Computed values

formula, system, theory, remark, initial-state O 1s core-level shift (CLS) from the mean O binding energy in the defect-free film [eV], initial-state O 1s core-level binding energy shift relative to the same atom in the defect-free structure [eV]
amorphous indium gallium zinc oxide with an atomic ratio of In:Ga:Zn = 3:2:1, "O atom (bonded to 1 In and 2 Ga; 2.35 Å from the defect) at an O vacancy holding one H (charge -1; as H on metal; the missing O was bonded to 1 In, 1 Ga and 2 Zn; nearest metals Ga at 1.8 Å, Zn at 2.1 Å, In at 2.4 Å, Zn at 2.7 Å and Ga at 3.2 Å)", r2SCAN, "not checked against measurements; a learned potential made the glass; it may ionize in a larger cell; metals trap two of the electrons, and in HSE06 such forms are almost never as stable as charge +1; without the cell's charged background, about 0.2 eV higher per unit of positive charge; with the core hole its sign may differ", 0.26, 0.16